DFT results

With DFT-PBEsol, we obtain for Al2Ga2N2PAs [No. 42] a N(E) within ~0.4 eV of EF of 0.151 states/eV per atom, a highest Gamma-point phonon wavenumber of the calculated cell of 576.5 cm^-1 and an energy relative to the composition-weighted average of Ga4N2PAs and Al4N2PAs in their I-42m forms of -4.182 meV atom⁻¹. Calculations on TaV3Sn4 [No. 38] with r2SCAN+SOC yield a N(E) within ~0.4 eV of EF of 0.739 states/eV per atom. Calculations on ZrMoTiTe6 [No. 146] with BEEF-vdW yield a N(E) within ~0.4 eV of EF of 0.549 states/eV per atom, a spin polarization P close to the Fermi level of -1.42 % and a highest spin magnetic moment among all atomic sites of 1.288 μ_B. Calculations on CrMo2Ir6Zn3 [Cmmm] with mBEEF yield a N(E) within ~0.4 eV of EF of 0.542 states/eV per atom. Calculations on V4NiPd [No. 10] with DFT (LDA) yield a N(E) within ~0.4 eV of EF of 1.061 states/eV per atom. Calculations on FrPdO2 [No. 63] with DFT-PBEsol yield a N(E) within ~0.4 eV of EF of 0.733 states/eV per atom and a highest Gamma-point phonon wavenumber of the calculated cell of 606.0 cm^-1. With DFT-r2SCAN, we obtain for TiIrRh2 [No. 123] a N(E) within ~0.4 eV of EF of 0.790 states/eV per atom and a highest Gamma-point phonon wavenumber of the calculated cell of 263.9 cm^-1. Calculations on BaSrMg4Ag6 [No. 191] ((10-10) plane strained biaxially by +4.5%) with DFT-PBEsol yield a N(E) within ~0.4 eV of EF of 0.486 states/eV per atom and a mean in-plane stress σ∥ (positive = tensile) of 3.740 GPa. With DFT-r2SCAN, we obtain for SrCdCu4O6 [No. 25] ((001) plane strained biaxially by +2.4%) a N(E) within ~0.4 eV of EF of 0.302 states/eV per atom, an E_strained − E_unstrained of 10.97 meV atom⁻¹ and a mean in-plane stress σ∥ (positive = tensile) of 5.942 GPa. With DFT-PBEsol, we obtain for Ti2VC2Si [No. 186] a N(E) within ~0.4 eV of EF of 0.395 states/eV per atom, a VRH shear modulus G of 137.3 GPa, a Young's modulus E in the Hill approximation of 338.9 GPa, an elastic stiffness constant C11 of 357.5 GPa, an elastic stiffness constant C12 of 118.6 GPa and an elastic stiffness constant C13 of 146.2 GPa. Calculations on MgLaY [I4mm] (+2.25% shear strain between [110] and [001]) with DFT-r2SCAN yield a N(E) within ~0.4 eV of EF of 1.150 states/eV per atom, an E_strained − E_unstrained of 1.673 meV atom⁻¹ and a shearing stress of 0.770 GPa. Calculations on Ta4Mo3 [No. 191] with AM05 yield a N(E) within ~0.4 eV of EF of 0.826 states/eV per atom. Calculations on PtIn [No. 166] with DFT-r2SCAN yield a N(E) within ~0.4 eV of EF of 0.338 states/eV per atom. Calculations on Ga5B2As4Sb3 [R3m] with DFT-r2SCAN yield a N(E) within ~0.4 eV of EF of 0.047 states/eV per atom. Calculations on Ba2CuO2Se [No. 123] with DFT-PBEsol (remark: doubtful) yield a N(E) within ~0.4 eV of EF of 0.387 states/eV per atom. With DFT (LDA), we obtain for Sc6CoPtCu4 [No. 12] a N(E) within ~0.4 eV of EF of 0.727 states/eV per atom. With DFT-HSE06, we obtain for NbV3Ni8 [No. 71] (+1% biaxial (001) strain at constant perpendicular cell length) a N(E) within ~0.4 eV of EF of 0.370 states/eV per atom, an E_strained − E_unstrained of 3.883 meV atom⁻¹ and a mean in-plane stress σ∥ (positive = tensile) of 5.184 GPa. With LDA (VWN), we obtain for Ca2RuPtO6 [No. 12] a N(E) within ~0.4 eV of EF of 0.388 states/eV per atom, a spin polarization P close to the Fermi level of -4.89 % and a highest spin magnetic moment among all atomic sites of 0.870 μ_B. With MS1, we obtain for HfTiNiW3 [No. 160] a N(E) within ~0.4 eV of EF of 1.016 states/eV per atom and an energy relative to the composition-weighted average of HfTiNi4 and HfTiW4 in their F-43m forms of 124.6 meV atom⁻¹. Calculations on Ta4W4CuRu [Cmmm] with r2SCAN+D3(BJ)-ATM yield a N(E) within ~0.4 eV of EF of 0.572 states/eV per atom. With r2SCAN+rVV10, we obtain for CrWPt8Pd2 [No. 69] a N(E) within ~0.4 eV of EF of 1.011 states/eV per atom, a spin polarization P close to the Fermi level of 13.81 %, a highest spin magnetic moment among all atomic sites of 2.841 μ_B and an energy relative to the composition-weighted average of WPt4Pd and CrPt4Pd in their Pmmm forms of -0.213 meV atom⁻¹. Calculations on Sc6IrRu3Tl2 [No. 107] with DFT-PBEsol yield a N(E) within ~0.4 eV of EF of 0.415 states/eV per atom, a VRH shear modulus G of 56.48 GPa, a Young's modulus E in the Hill approximation of 145.7 GPa, a highest Gamma-point phonon wavenumber of the calculated cell of 321.1 cm^-1, an energy relative to the composition-weighted average of Sc3Ru2Tl and Sc3Ir2Tl in their P4/mmm forms of -13.07 meV atom⁻¹ and a Poisson's ratio (Voigt–Reuss–Hill average) of 0.289. With AM05, we obtain for TiTaNb2Ge2 [No. 99] a N(E) within ~0.4 eV of EF of 0.531 states/eV per atom. With DFT-r2SCAN, we obtain for Fe3CoSn8 [No. 89] a N(E) within ~0.4 eV of EF of 0.561 states/eV per atom, a spin polarization P close to the Fermi level of -7.25 % and a highest spin magnetic moment among all atomic sites of 2.765 μ_B. With HSE06+D3(BJ), we obtain for TiSn3Se8 [No. 10] (+3.6% strain applied along the [100] axis) a N(E) within ~0.4 eV of EF of 0.127 states/eV per atom, an E_strained − E_unstrained of 9.338 meV atom⁻¹ and a σ (uniaxial, tension positive) of 3.452 GPa. Calculations on Ru4NiPt3P4 [No. 215] with r2SCAN+rVV10 (remark: doubtful) yield a N(E) within ~0.4 eV of EF of 0.488 states/eV per atom. With DFT-r2SCAN, we obtain for CoPt [No. 51] (remark: not the ground state) a N(E) within ~0.4 eV of EF of 0.834 states/eV per atom, a highest Gamma-point phonon wavenumber of the calculated cell of 239.1 cm^-1 and a highest spin magnetic moment among all atomic sites of 2.199 μ_B. Experimentally, CoPt (CuAuI type, P4/mmm) has an ordered moment of 1.6 μB (for Co, atomically ordered). Calculations on Cr2MoSi [No. 40] with DFT-HSE06 yield a N(E) within ~0.4 eV of EF of 0.440 states/eV per atom, a highest Gamma-point phonon wavenumber of the calculated cell of 417.3 cm^-1 and an energy relative to the composition-weighted average of Mo3Si and Cr3Si in their Pm-3n forms of 61.76 meV atom⁻¹. With r2SCAN+D4, we obtain for Ba3GaO [Pm-3m] a N(E) within ~0.4 eV of EF of 0.772 states/eV per atom. Calculations on B2 MgAg [Pm-3m] with r2SCAN-L yield a N(E) within ~0.4 eV of EF of 0.300 states/eV per atom. With vdW-DF3-opt2, we obtain for Zr4CuRh [P4/mmm] a N(E) within ~0.4 eV of EF of 0.800 states/eV per atom. With DFT-HSE06, we obtain for 2H-metallic silver a N(E) within ~0.4 eV of EF of 0.241 states/eV per atom and a highest Gamma-point phonon wavenumber of the calculated cell of 151.0 cm^-1.